Relaxed structures from a DFT study of Ga on Hf's site near the interface of amorphous HfO2 on amorphous InGaZn4O7

They can include metastable forms and reference structures, such as a clean host or a free molecule. Learned potentials proposed many of the starting structures, and made any amorphous part.

A periodic cell (Ga12Hf39In11O157Zn44, net moment 1 μB), relaxed in r2SCAN:
263
Lattice="11 0 0 0 11 0 0 0 26.5684" pbc="T T T"
O 4.402 8.551 0.136
O 10.941 7.087 0.557
O 2.931 6.445 0.675
In 1.463 2.509 0.801
O 6.768 8.938 0.937
O 9.72 9.472 0.878
Zn 0.151 10.768 1.04
Zn 7.337 7.08 1.113
O 6.166 5.522 1.311
Zn 5.898 1.757 1.429
Zn 2.863 8.338 1.448
O 1.866 9.937 1.444
O 1.27 4.456 1.468
O 5.164 10.945 1.506
In 7.991 10.485 1.585
O 10.851 1.564 2.003
Zn 4.428 6.01 1.979
Zn 3.318 0.049 2.119
Zn 10.165 7.916 2.177
O 7.805 1.429 2.279
O 2.622 1.854 2.436
Zn 5.527 9.137 2.522
O 5.403 3.21 2.577
O 8.885 4.122 2.683
Zn 6.912 4.35 2.703
Ga 9.294 2.357 2.757
O 8.42 7.255 2.785
O 4.231 7.791 2.89
Zn 1.474 5.178 3.199
O 3.453 5.406 3.607
O 7.033 9.967 3.587
Zn 0.982 1.842 3.675
In 3.729 3.199 3.721
O 0.117 6.515 3.654
O 10.247 9.184 3.914
O 3.981 10.604 3.989
In 9.033 5.717 4.119
Zn 5.774 0.234 4.409
O 1.713 3.514 4.427
Zn 8.203 8.705 4.448
O 9.951 1.894 4.504
O 7.07 4.908 4.623
Ga 3.595 7.037 4.621
O 2.183 8.38 4.565
Zn 10.134 10.958 4.708
Ga 0.401 7.97 4.767
O 5.03 2.078 5.039
O 1.264 0.321 5.07
Ga 2.733 10.057 5.15
Zn 6.361 3.387 5.488
O 8.262 7.225 5.672
O 5.024 7.4 5.74
Zn 1.038 4.715 5.879
O 10.033 4.987 5.862
Zn 9.555 3.089 6.092
Zn 6.513 6.175 6.092
O 8.88 10.427 6.094
O 2.371 6.123 6.195
O 5.986 10.864 6.416
Ga 1.187 1.399 6.604
O 0.094 7.978 6.581
O 7.759 2.459 6.731
Zn 4.686 1.358 6.788
Zn 5.303 8.985 6.837
Ga 7.677 0.539 6.924
O 0.463 3.041 6.915
O 5.33 4.521 6.885
O 3.273 9.534 6.877
In 9.446 6.62 7.322
O 2.854 1.179 7.369
Zn 3.714 5.394 7.44
Zn 10.192 9.62 7.352
Zn 1.998 7.746 7.526
O 0.088 0.368 7.677
O 7.583 5.615 7.988
Ga 2.674 10.535 8.447
O 5.209 2.088 8.543
In 6.557 3.744 8.451
O 6.246 8.414 8.471
O 7.698 0.336 8.74
Zn 0.627 3.953 8.693
O 10.653 5.62 8.719
O 3.478 6.962 8.723
O 9.373 8.466 8.74
O 1.457 9.189 8.838
O 2.577 4.227 8.921
Zn 3.323 2.458 9.218
Ga 0.231 1.02 9.401
Zn 5.777 0.574 9.586
In 6.712 6.582 9.635
O 4.189 10.332 9.612
Zn 4.539 8.385 9.706
O 2.042 0.904 9.795
O 10.633 2.679 9.793
In 7.717 9.429 9.842
O 5.319 5.02 10.076
In 10.925 9.033 10.278
Zn 8.281 1.468 10.409
O 7.342 3.225 10.438
In 3.245 5.671 10.406
O 10.103 10.993 10.37
Ga 10.283 6 10.453
O 8.437 6.211 10.87
O 0.566 7.193 10.986
O 6.25 8.143 11.015
O 6.942 0.104 11.086
O 4.03 2.229 11.121
Zn 5.551 3.504 11.425
In 3.3 0.115 11.475
O 3.749 7.491 11.497
O 9.029 8.97 11.511
Zn 8.403 4.388 11.662
O 10.438 4.634 11.715
Zn 10.731 2.701 11.753
O 1.584 9.964 11.934
Zn 2.023 8.092 12.122
O 2.403 4.85 12.171
Zn 9.478 10.743 12.249
O 9.066 1.708 12.308
Zn 2.632 2.884 12.298
Zn 8.264 7.509 12.509
Ga 5.143 8.127 12.649
O 4.785 10.032 12.638
Zn 6.526 10.904 12.946
O 1.019 1.957 12.953
Zn 0.465 5.568 13.112
O 5.182 4.158 13.254
O 3.596 0.911 13.536
O 6.58 7.238 13.533
O 8.146 4.243 13.582
O 1.359 7.219 13.687
Zn 1.127 10.961 13.703
O 6.55 1.728 13.793
Zn 3.494 5.016 13.831
O 9.556 6.699 13.809
Ga 8.276 2.417 13.879
O 10.302 10.098 13.866
Zn 6.461 5.305 14.082
O 2.984 3.078 14.33
Zn 10.669 8.207 14.311
O 7.334 9.734 14.251
O 4.236 8.15 14.36
O 10.905 4.353 14.675
Zn 4.097 10.189 14.651
Hf 4.859 2.263 14.767
O 2.178 9.803 14.948
Hf 1.105 2.758 15.032
O 9.364 1.665 15.167
Hf 2.522 7.688 15.347
Hf 9.236 5.374 15.357
Ga 6.928 8.026 15.385
Hf 8.882 10.467 15.361
O 2.944 5.709 15.52
O 0.953 0.928 15.63
O 7.234 6.087 15.721
O 4.828 0.601 15.961
O 8.701 8.404 15.951
O 5.114 3.694 16.088
O 0.616 7.968 16.091
O 8.165 3.851 16.221
O 7.609 0.519 16.547
O 10.292 10.077 16.695
O 1.877 3.332 16.802
O 5.948 8.887 16.782
Hf 1.347 10.283 16.865
O 5.097 6.185 17.12
O 2.957 8.689 17.126
Hf 8.781 2.165 17.222
O 9.81 6.047 17.162
Hf 3.409 4.725 17.316
Hf 6.577 4.727 17.41
Hf 10.146 8.037 17.468
Hf 5.927 10.992 17.622
O 10.277 3.542 18.043
O 1.989 0.697 18.08
Hf 4.555 7.843 18.051
O 10.146 1.064 18.319
O 7.272 2.831 18.334
Hf 0.927 2.292 18.505
O 2.923 6.257 18.52
O 4.908 4.134 18.581
O 0.423 9.318 18.615
O 7.67 5.808 18.778
O 8.758 8.624 18.891
O 4.842 9.781 18.861
O 7.486 0.192 19.01
O 5.11 1.394 19.153
O 2.324 3.772 19.238
Hf 9.572 5.114 19.214
O 0.257 6.783 19.37
Hf 9.363 10.576 19.545
O 5.604 7.372 19.806
Hf 4.18 3.14 20.141
Hf 1.798 5.599 20.208
Hf 7.21 1.925 20.301
Hf 7.65 7.636 20.279
O 8.658 3.586 20.375
Hf 1.056 8.699 20.389
O 0.646 1.935 20.5
O 2.407 10.229 20.526
Hf 4.37 10.86 20.477
O 8.982 1.067 20.838
O 10.934 4.609 20.754
O 2.639 7.482 20.888
O 8.96 6.357 20.972
O 10.872 10.272 21.029
O 5.9 3.32 21.128
O 3.365 1.543 21.175
O 3.562 4.899 21.262
O 8.349 9.458 21.267
O 6.146 0.449 21.401
Hf 10.025 2.691 21.561
Hf 4.692 7.274 21.662
Hf 1.596 0.643 21.829
O 4.713 9.357 21.835
O 10.957 7.899 22.069
O 6.706 7.922 22.152
O 1.371 5.792 22.398
Hf 10.18 5.859 22.54
O 5.796 5.804 22.618
O 7.865 2.463 22.672
Hf 6.583 9.976 22.689
Hf 9.896 9.791 22.836
O 10.837 1.069 22.929
O 1.707 3.106 22.883
Hf 6.545 3.985 22.992
O 1.603 9.66 22.988
O 10.298 3.868 23.214
Hf 2.913 4.531 23.197
O 3.635 7.216 23.398
Hf 1.606 7.632 23.401
O 8.288 5.407 23.497
O 8.28 10.796 23.548
O 4.626 3.393 23.624
O 8.873 8.158 23.747
O 2.376 0.899 23.777
Hf 7.107 7.02 24.089
O 5.73 0.532 24.219
Hf 0.526 2.385 24.468
O 10.99 6.677 24.494
O 6.077 8.837 24.499
Hf 7.767 1.422 24.64
O 10.755 9.657 24.752
Hf 4.074 1.792 24.85
Zn 9.139 4.051 24.922
O 2.478 5.603 24.881
O 7.175 3.487 24.989
Hf 1.83 10.357 25.001
O 9.55 2.016 25.113
O 5.608 6.04 25.245
O 2.152 8.341 25.247
O 2.399 2.874 25.509
Hf 3.918 7.086 25.487
Hf 9.859 8.057 25.636
O 10.998 4.04 25.743
O 3.665 10.949 25.762
O 8.177 6.996 25.915
O 0.836 0.845 26.045
Hf 5.566 10.116 26.064
O 7.289 0.324 26.305
Zn 5.902 4.337 26.277
O 5.079 2.549 26.385
Hf 1.078 5.62 26.392

A periodic cell (Ga12Hf39In11O157Zn44, net moment 1 μB), relaxed in r2SCAN:
263
Lattice="11 0 0 0 11 0 0 0 26.5684" pbc="T T T"
O 4.394 8.579 0.133
O 10.937 7.087 0.534
O 2.951 6.449 0.664
In 1.46 2.494 0.85
O 6.767 8.954 0.929
O 9.72 9.47 0.856
Zn 7.343 7.096 1.118
Zn 0.15 10.767 1.066
O 6.176 5.535 1.292
Zn 5.891 1.781 1.446
O 1.883 9.951 1.403
O 1.273 4.458 1.481
Zn 2.878 8.345 1.468
O 5.166 10.966 1.505
In 7.999 10.492 1.589
O 10.85 1.556 2.02
Zn 4.436 5.997 1.983
Zn 3.322 0.049 2.15
Zn 10.172 7.909 2.176
O 7.799 1.439 2.275
O 2.622 1.847 2.477
Zn 5.544 9.139 2.538
O 5.377 3.253 2.551
O 8.893 4.124 2.673
Zn 6.918 4.36 2.695
Ga 9.292 2.358 2.771
O 8.425 7.256 2.777
O 4.247 7.79 2.878
Zn 1.471 5.18 3.221
O 3.453 5.419 3.616
O 0.119 6.527 3.636
O 7.054 9.969 3.582
Zn 0.979 1.849 3.718
In 3.735 3.212 3.746
O 10.265 9.188 3.896
O 4.005 10.578 3.997
In 9.043 5.716 4.12
Zn 5.798 0.249 4.396
O 1.715 3.533 4.439
O 9.96 1.889 4.509
Zn 8.224 8.713 4.468
O 7.082 4.904 4.609
Ga 3.619 7.044 4.623
O 2.198 8.37 4.555
Zn 10.156 10.951 4.721
Ga 0.411 7.973 4.761
O 5.048 2.077 5.028
O 1.282 0.311 5.091
Ga 2.75 10.042 5.166
Zn 6.384 3.385 5.492
O 8.281 7.215 5.672
O 5.059 7.412 5.718
Zn 1.067 4.714 5.914
O 10.065 4.988 5.861
Zn 9.581 3.09 6.102
Zn 6.533 6.168 6.09
O 8.908 10.398 6.103
O 2.406 6.126 6.256
O 6.019 10.864 6.398
Ga 1.204 1.38 6.636
O 0.112 7.963 6.574
O 7.787 2.447 6.726
Zn 4.695 1.34 6.774
Zn 5.368 9.002 6.772
Ga 7.711 0.531 6.921
O 0.477 3.024 6.928
O 5.369 4.541 6.884
O 3.293 9.506 6.888
In 9.481 6.602 7.326
O 2.871 1.156 7.401
Zn 10.225 9.593 7.372
Zn 3.725 5.333 7.483
Zn 2.017 7.71 7.547
O 0.12 0.333 7.711
O 7.647 5.574 7.992
In 6.608 3.698 8.427
O 6.352 8.397 8.405
O 5.246 2.064 8.511
Ga 2.678 10.496 8.464
O 7.739 0.32 8.741
Zn 0.659 3.928 8.708
O 10.697 5.608 8.75
O 9.436 8.431 8.772
O 2.62 4.19 8.885
O 3.509 6.953 8.863
O 1.481 9.125 8.862
Zn 3.343 2.406 9.212
Ga 0.251 0.978 9.439
Zn 4.649 8.404 9.516
Zn 5.783 0.564 9.579
In 6.732 6.509 9.618
O 4.213 10.302 9.596
O 2.056 0.83 9.838
O 10.675 2.65 9.814
In 7.747 9.391 9.8
O 5.348 4.939 10.055
In 10.969 8.986 10.332
Zn 8.287 1.446 10.39
In 3.305 5.554 10.445
O 10.124 10.94 10.407
O 7.377 3.198 10.455
Ga 10.27 5.957 10.472
O 8.431 6.198 10.911
O 6.051 8.003 10.943
O 6.941 0.052 11.078
O 4.08 2.164 11.066
O 0.539 7.134 11.121
Zn 5.574 3.426 11.396
In 3.333 0.037 11.509
O 8.96 8.925 11.526
Zn 8.372 4.371 11.692
Zn 10.767 2.687 11.761
O 10.376 4.606 11.771
O 1.597 9.83 11.932
O 2.276 4.634 12.075
O 3.726 6.889 12.185
Zn 2.102 7.997 12.171
Zn 9.377 10.717 12.226
O 9.064 1.71 12.307
Zn 2.736 2.712 12.389
Zn 8.295 7.451 12.554
O 4.69 9.774 12.579
Ga 5.172 7.98 12.66
Zn 6.305 10.902 12.873
O 1.01 1.872 12.971
Zn 0.647 5.517 12.976
O 5.15 4.096 13.221
O 3.704 0.974 13.471
Zn 3.481 5.182 13.612
O 6.628 7.14 13.579
O 8.108 4.284 13.673
Zn 1.066 10.898 13.656
O 6.525 1.715 13.766
Ga 8.223 2.406 13.83
O 1.36 7.184 13.779
O 10.205 10.072 13.858
O 9.492 6.726 13.961
Zn 6.358 5.252 14.134
Zn 10.718 8.205 14.291
O 7.105 9.8 14.255
O 2.949 3.242 14.401
O 0.018 4.355 14.641
Zn 4.072 10.301 14.597
Hf 4.793 2.27 14.689
O 4.515 8.262 14.734
O 2.178 9.769 14.896
Hf 1.143 2.697 14.978
O 9.315 1.746 15.172
Hf 9.406 5.248 15.285
Ga 6.514 8.27 15.32
Hf 8.732 10.456 15.317
Hf 2.558 7.749 15.408
O 3.082 5.789 15.457
O 0.947 0.874 15.598
O 4.796 0.702 16.019
O 6.373 6.315 16.038
O 8.422 8.465 15.954
O 5.089 3.752 16.084
O 0.604 8.045 16.139
O 8.083 4.003 16.255
O 7.57 0.559 16.563
O 10.178 10.102 16.613
O 1.827 3.298 16.812
Hf 1.255 10.272 16.846
O 5.302 6.295 17.048
O 5.874 9.024 16.962
Hf 3.382 4.608 17.121
O 9.747 6.106 17.076
Hf 8.778 2.192 17.177
O 2.864 8.76 17.21
Hf 9.943 8.114 17.337
Hf 6.569 4.587 17.573
Hf 5.874 0.062 17.662
O 10.26 3.585 17.958
O 1.888 0.681 18.082
Hf 4.492 7.991 18.144
O 10.078 1.101 18.303
O 7.232 2.778 18.329
O 3.075 6.215 18.324
Hf 0.882 2.295 18.518
O 4.835 4.16 18.558
O 0.22 9.376 18.622
O 7.665 5.766 18.799
O 8.682 8.618 18.873
O 4.709 9.857 18.92
O 7.439 0.178 19.052
O 5.068 1.433 19.208
O 2.295 3.769 19.233
Hf 9.594 5.133 19.201
O 0.323 6.789 19.357
Hf 9.342 10.563 19.549
O 5.616 7.417 19.794
Hf 1.853 5.632 20.119
Hf 4.145 3.162 20.151
Hf 7.2 1.909 20.349
O 8.684 3.583 20.309
Hf 7.646 7.661 20.309
Hf 1.028 8.706 20.327
O 0.625 1.945 20.51
O 2.371 10.25 20.524
O 2.728 7.531 20.65
Hf 4.326 10.912 20.55
O 10.952 4.621 20.726
O 8.982 1.064 20.844
O 8.992 6.38 20.937
O 10.871 10.293 21.039
O 5.896 3.363 21.097
O 3.319 1.585 21.218
O 3.583 4.954 21.213
O 8.362 9.461 21.255
O 6.125 0.479 21.445
Hf 10.009 2.705 21.56
Hf 4.672 7.321 21.651
Hf 1.557 0.633 21.847
O 4.682 9.392 21.874
O 10.963 7.954 22.047
O 6.687 7.961 22.157
O 1.401 5.89 22.317
Hf 10.216 5.867 22.494
O 7.855 2.503 22.618
O 5.766 5.837 22.593
Hf 6.549 10.008 22.746
Hf 9.866 9.827 22.832
O 10.824 1.111 22.931
O 1.733 3.223 22.957
Hf 6.54 4.027 22.969
O 1.655 9.699 23.012
O 10.296 3.905 23.189
Hf 2.95 4.644 23.17
O 8.277 5.45 23.445
O 3.578 7.221 23.357
Hf 1.551 7.686 23.439
O 8.263 10.852 23.53
O 4.623 3.436 23.616
O 2.323 0.964 23.8
O 8.83 8.226 23.759
Hf 7.1 7.04 24.09
O 5.722 0.54 24.217
Hf 0.546 2.42 24.482
O 10.956 6.696 24.453
O 6.042 8.848 24.509
Hf 7.753 1.46 24.657
O 10.77 9.644 24.719
Hf 4.053 1.847 24.854
Zn 9.145 4.095 24.896
O 2.455 5.638 24.875
O 7.185 3.53 24.953
Hf 1.834 10.393 25.033
O 9.542 2.054 25.084
O 5.587 6.058 25.219
O 2.146 8.366 25.268
Hf 3.906 7.122 25.482
O 2.406 2.881 25.589
Hf 9.844 8.073 25.635
O 10.991 4.069 25.728
O 3.666 10.991 25.753
O 8.17 6.993 25.902
O 0.805 0.859 26.051
Hf 5.559 10.147 26.082
O 7.308 0.332 26.293
Zn 5.915 4.363 26.267
O 5.131 2.555 26.357
Hf 1.087 5.614 26.416

A periodic cell (Ga12Hf39In11O157Zn44, net moment 1 μB), relaxed in r2SCAN:
263
Lattice="11 0 0 0 11 0 0 0 26.5684" pbc="T T T"
O 4.395 8.544 0.119
O 10.938 7.074 0.56
O 2.928 6.431 0.651
In 1.5 2.502 0.767
O 6.764 8.934 0.927
O 9.719 9.469 0.887
Zn 0.152 10.771 1.036
Zn 7.338 7.075 1.126
O 6.165 5.516 1.305
Zn 5.889 1.754 1.41
O 1.288 4.442 1.438
Zn 2.859 8.335 1.434
O 1.86 9.933 1.455
O 5.162 10.939 1.506
In 7.987 10.485 1.577
O 10.869 1.57 1.983
Zn 4.426 6.008 1.97
Zn 3.316 0.039 2.128
Zn 10.171 7.917 2.187
O 7.811 1.431 2.265
O 2.631 1.856 2.422
Zn 5.539 9.128 2.526
O 5.408 3.212 2.558
Ga 9.308 2.353 2.741
O 8.898 4.118 2.679
Zn 6.925 4.345 2.696
O 8.425 7.252 2.783
O 4.232 7.79 2.872
Zn 1.474 5.164 3.18
O 3.454 5.414 3.607
O 0.132 6.505 3.644
O 7.044 9.962 3.581
Zn 0.992 1.85 3.67
In 3.739 3.206 3.711
O 10.276 9.171 3.903
O 3.983 10.604 3.996
In 9.041 5.719 4.12
Zn 5.783 0.244 4.38
O 1.724 3.524 4.42
O 9.976 1.886 4.486
Zn 8.23 8.732 4.486
O 7.079 4.908 4.61
Ga 3.617 7.043 4.618
O 2.2 8.368 4.564
Zn 10.18 10.948 4.693
Ga 0.418 7.953 4.765
O 5.038 2.082 5.02
O 1.274 0.319 5.086
Ga 2.74 10.046 5.161
Zn 6.374 3.388 5.482
O 8.28 7.218 5.675
O 5.053 7.412 5.721
Zn 1.069 4.714 5.896
O 10.062 4.99 5.856
Zn 9.582 3.092 6.075
Zn 6.532 6.171 6.092
O 8.913 10.39 6.057
O 2.402 6.127 6.253
O 6.016 10.867 6.386
Ga 1.182 1.387 6.633
O 0.111 7.96 6.575
O 7.786 2.449 6.684
Zn 4.678 1.34 6.753
Zn 5.356 9.002 6.787
Ga 7.723 0.532 6.875
O 0.477 3.04 6.923
O 5.354 4.543 6.875
O 3.294 9.51 6.878
In 9.472 6.61 7.331
O 2.857 1.159 7.376
Zn 10.23 9.608 7.364
Zn 3.725 5.36 7.493
Zn 2.016 7.726 7.557
O 0.076 0.37 7.713
O 7.618 5.592 7.985
In 6.576 3.723 8.436
O 6.342 8.407 8.418
O 5.227 2.079 8.484
Ga 2.682 10.509 8.453
O 7.788 0.322 8.681
Zn 0.646 3.933 8.723
O 10.651 5.591 8.749
O 9.421 8.445 8.742
O 1.444 9.172 8.829
O 2.611 4.22 8.885
O 3.509 6.98 8.862
Zn 3.335 2.436 9.21
Zn 5.829 0.568 9.485
Ga 0.246 0.97 9.461
O 4.231 10.321 9.548
In 6.739 6.526 9.638
Zn 4.662 8.414 9.575
O 2.069 0.853 9.815
In 7.76 9.411 9.795
O 10.722 2.651 9.86
O 5.346 4.951 10.016
In 10.947 9.023 10.338
Zn 8.347 1.432 10.395
O 7.375 3.186 10.41
In 3.299 5.573 10.457
Ga 10.273 5.974 10.484
O 10.123 10.968 10.471
O 8.423 6.181 10.914
O 6.951 0.088 10.98
O 0.572 7.16 11.025
O 6.1 8.014 10.979
O 4.049 2.248 11.07
Zn 5.587 3.463 11.412
In 3.39 0.113 11.467
O 9.009 8.893 11.48
Zn 8.406 4.328 11.666
O 10.408 4.603 11.746
Zn 10.772 2.665 11.83
O 1.689 9.856 11.888
O 2.266 4.69 12.101
O 3.749 6.973 12.074
Zn 2.091 7.993 12.125
O 9.068 1.723 12.296
Zn 2.714 2.764 12.45
Zn 9.211 10.643 12.387
Zn 8.221 7.499 12.541
O 4.806 9.933 12.473
Ga 5.123 8.118 12.717
Zn 6.316 0.077 12.807
Zn 0.561 5.537 13.044
O 0.991 1.884 13.13
O 5.143 4.256 13.173
O 3.663 1.047 13.451
Zn 1.135 10.902 13.526
O 8.137 4.235 13.608
Zn 3.466 5.267 13.63
O 6.465 1.863 13.671
O 1.295 7.247 13.732
O 6.58 7.39 13.7
Ga 8.235 2.375 13.841
O 9.493 6.706 13.838
O 7.705 10.215 13.784
O 10.396 10.107 13.934
Zn 6.43 5.295 14.1
Zn 10.611 8.203 14.292
O 2.952 3.32 14.417
O 4.18 8.432 14.435
Zn 4.025 10.416 14.591
Hf 4.787 2.363 14.688
O 10.966 4.38 14.664
O 9.326 1.659 15.15
Hf 1.129 2.822 15.078
O 2.089 10.113 15.061
Hf 9.257 5.311 15.288
Hf 2.498 7.87 15.323
Hf 8.867 10.481 15.342
O 3.063 5.943 15.45
Ga 6.907 7.855 15.62
O 7.266 6.015 15.746
O 8.655 8.494 15.942
O 4.812 0.76 15.982
O 5.171 3.84 16.009
O 0.547 8.199 16.091
O 8.195 3.818 16.235
O 0.79 1.309 16.286
O 7.571 0.502 16.52
O 1.929 3.551 16.836
O 5.947 8.935 16.803
O 10.219 10.217 16.952
Hf 1.349 10.366 17
O 9.832 6.006 17.09
O 5.198 6.293 17.137
O 2.934 8.749 17.132
Hf 8.787 2.137 17.183
Hf 3.487 4.859 17.169
Hf 6.598 4.698 17.41
Hf 5.884 0.042 17.599
Hf 10.238 7.93 17.574
O 10.255 3.412 18.091
Hf 4.51 7.879 18.085
O 2.179 0.631 18.287
O 10.171 0.915 18.324
Hf 1.054 2.269 18.34
O 7.286 2.817 18.317
O 4.892 4.162 18.515
O 2.948 6.284 18.5
O 0.58 9.173 18.645
O 7.69 5.816 18.768
O 8.773 8.551 18.886
O 4.813 9.818 18.858
O 7.447 0.183 18.994
O 5.129 1.433 19.161
Hf 9.572 5.068 19.2
O 0.17 6.654 19.233
O 2.288 3.75 19.293
Hf 9.249 10.496 19.591
O 5.583 7.371 19.813
Hf 4.166 3.174 20.091
Hf 1.782 5.575 20.178
Hf 7.18 1.945 20.298
Hf 7.628 7.578 20.266
O 0.609 1.923 20.408
O 8.636 3.595 20.389
Hf 1.108 8.772 20.491
Hf 4.376 10.903 20.482
O 2.425 10.259 20.646
O 8.963 1.091 20.781
O 10.916 4.609 20.762
O 2.626 7.459 20.888
O 8.939 6.318 20.972
O 10.821 10.275 21.02
O 5.888 3.363 21.098
O 3.377 1.595 21.157
O 8.306 9.443 21.242
O 3.532 4.888 21.275
O 6.146 0.459 21.405
Hf 10.043 2.686 21.51
Hf 4.679 7.266 21.676
Hf 1.582 0.752 21.802
O 4.736 9.356 21.803
O 10.946 7.839 22.045
O 6.71 7.89 22.153
O 1.36 5.746 22.393
Hf 10.154 5.832 22.532
O 5.762 5.799 22.635
O 7.811 2.441 22.663
Hf 6.593 9.948 22.665
O 1.638 3.004 22.795
O 10.812 1.065 22.918
Hf 9.938 9.771 22.872
Hf 6.512 3.975 22.984
O 1.457 9.608 22.988
O 10.267 3.842 23.204
Hf 2.844 4.436 23.183
O 3.637 7.31 23.41
Hf 1.59 7.571 23.417
O 8.267 5.396 23.5
O 8.291 10.788 23.518
O 4.594 3.364 23.594
O 2.419 0.833 23.735
O 8.88 8.153 23.751
Hf 7.101 7.013 24.097
O 5.718 0.527 24.217
Hf 0.457 2.382 24.464
O 10.971 6.665 24.5
O 6.094 8.843 24.489
Hf 7.746 1.406 24.61
Hf 4.068 1.757 24.828
O 2.453 5.621 24.82
O 10.713 9.689 24.807
Zn 9.099 4.054 24.922
O 7.142 3.469 24.985
Hf 1.81 10.341 24.979
O 9.519 2.011 25.126
O 5.6 6.036 25.248
O 2.114 8.332 25.258
O 2.364 2.901 25.407
Hf 3.913 7.082 25.474
O 10.966 4.051 25.725
Hf 9.848 8.053 25.656
O 3.647 10.938 25.768
O 8.17 6.99 25.919
O 0.844 0.855 26.027
Hf 5.559 10.109 26.061
O 7.275 0.322 26.294
Zn 5.88 4.325 26.282
O 5.022 2.549 26.382
Hf 1.07 5.618 26.371
